Calculated properties

MgO (magnesia) in Fm-3m, (001) facet, 10.5 Å thick film by rSCAN → electron affinity 1.27 eV [experimental value: MgO (Fm-3m): electron affinity 1.2 eV]
W2MoS3Se3, sheet by PBE (remark: doubtful) → VBM depth below vacuum 5.31 eV